1. GeSiP2 (Cm), 2D slab, number of layers: 3: PBE+D3(BJ) average nearest-neighbor distance 2.307 Å, vertical distance between the top and bottom atoms 16.72 Å, average spacing between adjacent layers 5.968 Å
2. Al2Cu (P2/m), (001) slab, 19.7 Å thick film: PBEsol average nearest-neighbor distance 2.604 Å, distance between the top and bottom atomic planes of the slab 17.80 Å, minimum distance between any two atoms 2.575 Å
3. W2MoS5Se (Cm), 2D slab, layer number N = 1: PBE+D3(BJ) average nearest-neighbor distance 2.420 Å, vertical distance between the top and bottom atoms 3.311 Å, a-axis length 5.503 Å, unit-cell parameter b 9.533 Å
4. MnSn2 (I4/mcm), (101) slab, 6.2 Å thick film: PBEsol average nearest-neighbor distance 2.655 Å, distance between the top and bottom atomic planes of the slab 4.760 Å, minimum distance between any two atoms 2.591 Å
5. InAlSb2 (R3m), (11-20) slab, 11.1 Å thick film: LDA average nearest-neighbor distance 2.681 Å, distance between the top and bottom atomic planes of the slab 9.677 Å, minimum distance between any two atoms 2.638 Å
6. Bi3SbTa4Se16, 2D slab: PBEsol average nearest-neighbor distance 2.622 Å, vertical distance between the top and bottom atoms 3.459 Å, a-axis length 13.46 Å, unit-cell parameter b 14.22 Å, average distance d_avg from Sb to the 6 nearest atoms 2.847 Å, average distance d_avg from Bi to the 6 nearest atoms 2.919 Å
7. Zn3O2S (Imm2), (100) slab, 6.9 Å thick film: PBE average nearest-neighbor distance 1.990 Å, distance between the top and bottom atomic planes of the slab 6.187 Å, minimum distance between any two atoms 1.877 Å
8. In2GaSb3 (Imm2), (010) slab, 20.3 Å thick film: r2SCAN average nearest-neighbor distance 2.726 Å, distance between the top and bottom atomic planes of the slab 18.53 Å, minimum distance between any two atoms 2.657 Å
9. zinc-blende CdTe, (110) slab, 13.8 Å thick film: PBEsol average nearest-neighbor distance 2.768 Å, distance between the top and bottom atomic planes of the slab 11.91 Å, minimum distance between any two atoms 2.751 Å
10. K2S (Fm-3m), (111) slab, 12.9 Å thick film: r2SCAN average nearest-neighbor distance 3.202 Å, distance between the top and bottom atomic planes of the slab 10.66 Å, minimum distance between any two atoms 3.198 Å
11. cubic CdSe (F-43m), (110) slab, 6.4 Å thick film: PBEsol average nearest-neighbor distance 2.585 Å, distance between the top and bottom atomic planes of the slab 4.633 Å, minimum distance between any two atoms 2.568 Å
12. MnP-type PdSn, (001) slab, 12.6 Å thick film: r2SCAN average nearest-neighbor distance 2.668 Å, distance between the top and bottom atomic planes of the slab 11.70 Å, minimum distance between any two atoms 2.634 Å